Simulation summary

With r2SCAN meta-GGA, we obtain for an O atom (bonded to 2 Ga and 1 Zn at 1.86 to 2.06 Å) in amorphous In-Ga-Zn oxide (In:Ga:Zn = 1:1:4) (defect-free, quenched sample 3) (remark: such values missed their lab check; a learned potential made the glass) a C_Q(¹⁷O) of 4.14 MHz and an asymmetry parameter of the nuclear quadrupole interaction of 0.60.

Calculations on a surface Al atom (bonded to 5 O; 1.5 Å below the adsorbate-free surface's top heavy atom) beside intact adsorbed BCl3 on bare α-Al2O3(0001) (coverage 0.73 per nm²) with r²SCAN ΔSCF on r²SCAN+rVV10 geometries (remark: its lab check passed, but had no case like this; at best metastable, as a reacted form is lower; a bond of the surface opens) yield an Al 2p3/2 binding energy shift relative to the substrate peak of 0.29 eV, an Al 2p3/2 CLS in the initial-state approximation, relative to the substrate peak of 0.15 eV and an Al 2p3/2 core-level shift from the substrate line (final-state part only) of 0.14 eV.

Calculations on Ir (Fm-3m) (under a constant hydrostatic tension of 2 GPa, in tension along [111], other stresses relaxed, stress and strain counted from the hydrostatic state) with r2SCAN meta-GGA (remark: past the first instability in r2SCAN) yield a relative change in volume ΔV/V0 under 22.5% tensile strain of 15.1 %.

With HSE06 hybrid DFT, we obtain for wurtzite Ga0.75Sc0.25N containing 16.7 at.% aluminum relative to total cations (stress-free, one quasi-random Ga28Sc12Al8N48 cell, single domain) (remark: the same calculation in r2SCAN+rVV10 missed its lab check) a piezoelectric charge coefficient (d33) of 9.3 pm/V, a piezoelectric charge coefficient (d31) of -3.6 pm/V, a piezoelectric charge coefficient (d15) of -2.9 pm/V and a d33,f (clamped film, along c) of 6.03 pm/V.

With r²SCAN+rVV10, we obtain for the 180° domain wall parallel to (10-10) in CdS (wurtzite, P6_3mc) (the zigzag inversion boundary IDB*) (remark: this method missed its lab check) an expansion across the domain wall of 10 pm.

Calculations on bulk SnO2 (P42/mnm) in which P substitutes for 6.25 mol% of the Sn (dopant density 1.7×10²¹ cm⁻³) (periodic array of neutral dopants, at the undoped r2SCAN lattice, no spin-orbit coupling) with r2SCAN meta-GGA (remark: the same calculation in HSE06 missed its lab check) yield a theoretical change in Eg with doping (host-like valence edge to host-like conduction edge) of -0.481 eV.

Calculations on In/InAs(110) (single adatom, bare surface) with r²SCAN+rVV10 (remark: this method missed its lab check on metal adatoms) yield an adsorption energy relative to the free atom (negative = bound) of -2.036 eV.

With HSE06 on r²SCAN geometries, we obtain for an O atom (bonded to 4 In; 3.74 Å from the defect) at an O vacancy (charge 0; the missing O was bonded to 3 In and 1 Ga; nearest metals In at 1.9 Å, In at 2.2 Å, In at 2.5 Å, Ga at 3.1 Å and Ga at 3.5 Å) in In-Ga-O in the amorphous phase (In:Ga at. ratio 3:1) (remark: such values missed their lab check; a learned potential made the glass; it may ionize in a larger cell; includes a lasting rearrangement of the glass; the sign means little, as η is near 1) a C_Q(¹⁷O) of 2.39 MHz.

Calculations on the gas-phase reaction SiCl3CH3 → SiCl2CH2 + HCl with PBE0-D3(BJ) yield a magnitude of the imaginary vibrational wavenumber at the saddle point of 555 cm-1, a C–H distance in the transition state, breaking bond of 1.656 angstrom, a Si–Cl distance in the transition state, breaking bond of 2.949 angstrom and a length of the forming Cl-H bond in the transition state of 1.449 angstrom.

With r²SCAN+rVV10//rev-vdW-DF2, we obtain for the dissociation of adsorbed CH2C(OH)CHCO into adsorbed CH2C(O)CHCO and H on Rh(111) (remark: the same calculation in rev-vdW-DF2 missed its lab check; the slab's lower magnetic state isn't used) an Ea from the adsorbed reactant of 0.62 eV and a transition-state energy relative to the gas-phase reactant of -2.96 eV.

With r2SCAN meta-GGA, we obtain for the Al vacancy on the Al-terminated (001) surface of Os2Al3-type Ru2Al3 (ideal cut, lowest-energy termination) (remark: this method missed its lab check on pure metals' adatoms; uses lower magnetic states in which it wasn't relaxed) an activation energy for migration of 1.52 eV and a Q (E_f + Em) for the stoichiometric crystal at 300 °C of 3.39 eV.

With HSE06 ΔSCF on r²SCAN geometries, we obtain for a Zn atom (neighbours O at 1.90, 1.95, 2.03 and 2.13 Å; nearest metal Zn at 2.71 Å; 2.55 Å from the defect) at interstitial H (charge +1; as a hydroxyl; nearest metals Zn at 2.5 Å, Zn at 2.5 Å, Zn at 2.6 Å, Zn at 2.6 Å and Zn at 2.6 Å) in In-Zn-O in the amorphous phase (In:Zn at. ratio 1:3) (remark: not checked against measurements; a learned potential made the glass; includes a lasting rearrangement of the glass; without the cell's charged background, about 0.2 eV higher per unit of positive charge) a Zn 2p core-level binding energy shift relative to the Zn average in the defect-free film of 0.47 eV.